amorphous SiO2 with a free OH density of 1.4 nm⁻², etch step (*O)3SiF + HCl(g) → (*O)2SiClF + *OH (HCl breaking the Si-O back bond), at the Si atom initially bonded to one F (1.58 Å) and three O (1.63, 1.63, 1.65 Å), 1.65 Å bond cleaved, 1.45 nm² surface cell by HSE06-D3(BJ)//r2SCAN+rVV10 (remark: r2SCAN+rVV10 missed its lab check on barriers; one patch of a glass that a learned potential made; one site of one small amorphous model; other bonds change too; the surface is metastable, as it has a lower form) → ΔE‡ relative to the adsorbed reactants 1.41 eV, E(TS) − E(separated reactants) 0.94 eV, reverse activation barrier 2.28 eV, overall barrier height (largest energy of any state relative to any preceding state) 1.41 eV